When a zinc–hydrogen defect pair (Zn_{Al}–H_{i}) in α-alumina [R-3c, no. 167] (defect charge of 0) is calculated with DFT (r2SCAN), the Bader charge of Al (mean over 2 atoms 2.6 Å from the defect's centre) is 2.52 e, the Bader charge of O (one atom 2.6 Å from the defect's centre) is -1.68 e, the Bader charge of Al (one atom 2.7 Å from the defect's centre) is 2.52 e, the Bader charge of O (one atom 2.8 Å from the defect's centre) is -1.58 e, the Bader charge of O (one atom 3.0 Å from the defect's centre) is -1.68 e and the Bader charge of Al (one atom 3.0 Å from the defect's centre) is 2.52 e.

When Ge on Al's site next to a vacancy of N in wurtzite AlN [P63mc] (charge +2, atom: Al with 3 N at 1.83 to 1.85 Å, 2.1 Å from the defect) is calculated with DFT (r2SCAN), the Bader charge of Al (ground state) is 2.28 e and the change in the Bader charge of Al (from the perfect crystal) is -0.13 e.